First-principles data

When rhombohedral Pt3Mn4 in R3 (at p = 5 GPa) is calculated with HSE06 hybrid DFT (remark: not the ground state; doubtful), the volume is 15 Å³ per atom.
We ran HISS on triclinic C6H8S4 in P1 (at p = 4 GPa) and found that its computed smallest direct gap is 3.474 eV.
We ran r2SCAN meta-GGA on orthorhombic Sn2PbCdTe4 in Cmmm and found that its formation energy is -0.4 eV per atom.
When Ag7Ni3 in C2/m is calculated with DFT (PBEsol), the volume is 15 Å³ per atom.
When monoclinic K3LuH2F4 in C2/m is calculated with DFT (PBEsol), the shear modulus (Hill average) is 12.43 GPa, the Young's modulus (Hill average) is 32.13 GPa, the Poisson's ratio (Hill average) is 0.293, the longitudinal speed of sound in a polycrystal is 3.594 km/s and the transverse speed of sound in a polycrystal is 1.945 km/s.
When monoclinic Li7Mn5O12 in P2/m (-3% biaxial (100) strain at constant perpendicular cell length) is calculated with OFR2, the density of states within about 0.4 eV of the Fermi level is 0.214 states/eV per atom, the spin polarisation near the Fermi level is -99.87 % and the largest spin moment on one atom is 2.296 μB.
When tetragonal CaCu6Ga2 in P4/mmm is calculated with DFT (PBEsol), the volume is 15 Å³ per atom.
When orthorhombic BaScAuTe3 in Cmcm is calculated with revPBE0, the computed smallest direct gap is 1.798 eV.
When monoclinic NbV8Mo in C2/m is calculated with r2SCAN meta-GGA, the density of states within about 0.2 eV of the Fermi level is 1.346 states/eV per atom.
When tetragonal SiGeO4 in I-4 ([100], [001] shear strain component = +5.4%) is calculated with DFT (PBEsol) (remark: doubtful: two programs disagree under PBEsol), the hole mass (harmonic mean over directions) is 3.999 m_e.
We ran r2SCAN meta-GGA on tetragonal BePb3S4 in I-42m and found that its hole mass (harmonic mean over directions) is 0.481 m_e.
We ran vdW-DF-cx on orthorhombic TaGe2 (tantalum digermanide) in Fddd (remark: doubtful: it includes the strain energy of another functional's geometry) and found that its formation energy is 0.0 eV per atom.
We ran LAK on cubic Pb3WO6 in Fm-3m (at p = 1.5 GPa) and found that its computed smallest direct gap is 0.848 eV.
When rhombohedral SrAsH in R3m (-0.75% isotropic strain within the (0001) plane) is calculated with PET-OMat-S+D3(BJ) (machine-learned potential), the volume is 21 Å³ per atom.
We ran HSE06 hybrid DFT on monoclinic IrMn3Ag2 in Pm and found that its computed band gap is 0.0 eV.
When monoclinic FeV2S4 in C2/m is calculated with HSE06 hybrid DFT (remark: doubtful: the cell isn't fully relaxed), the magnetic moment is 1.1 μB per atom.